We ran TASK on r²SCAN+rVV10 geometries on 2H-WSe$_{2}$:Sn (P63/mmc, [Sn] = 6.7×10²⁰ cm⁻³, 4.17% of W sites) (bulk layered host, neutral dopant superlattice, pristine r2SCAN+rVV10 lattice constants, dopant site symmetry -6m2, without spin-orbit coupling) (remark: not checked against measurements; another form is close in energy, and other methods may prefer it) and found that its energy of the conduction valley at 0.25 along K→H above the CBM, undoped host is 0.096 eV, its change upon doping in the energy offset from the CBM of the conduction valley at fractional position 0.25 on the path from K to H is -0.017 eV and its depth of the valence valley at K below the valence band edge in the undoped host is 0.222 eV.
We ran HSE06 on r²SCAN+rVV10 geometries on the 2H polytype of WS$_{2}$ (P63/mmc) with fluorine replacing 6.25% of the sulfur (2.3×10²¹ dopant atoms per cm³) (bulk layered crystal, periodic neutral dopants, undoped r2SCAN+rVV10 lattice, site symmetry m, no SOC) (remark: not checked against measurements; another form is close in energy, and other methods may prefer it) and found that its energy of the conduction valley at 0.25 along K→H above the CBM, undoped host is 0.126 eV and its change upon doping in the energy offset from the CBM of the conduction valley at fractional position 0.25 on the path from K to H is -0.012 eV.